DFT results

cubic CoSi2 (Fm-3m), off-center substitutional Mo at the Co site by RPBE (remark: not checked against measurements) -> formation energy relative to that of Mo's most stable site (extreme Co-rich limit, where a native defect costs no energy) 1.53 eV, formation energy relative to that of Mo's most stable site (extreme Si-rich limit, where a native defect costs no energy) 0.62 eV, formation energy relative to that of Mo's most stable site (chemical potentials midway between their two extremes) 1.08 eV
orthorhombic TiSi2 (Fddd), substitutional Mo impurity at the Si site (Mo_{Si}), with a the shortest axis and c the longest by r2SCAN (remark: not checked against measurements) -> formation energy relative to that of Mo's most stable site (extreme Ti-rich limit, where a native defect costs no energy) 0.71 eV, formation energy relative to that of Mo's most stable site (extreme Si-rich limit, where a native defect costs no energy) 6.20 eV, formation energy relative to that of Mo's most stable site (chemical potentials midway between their two extremes) 3.45 eV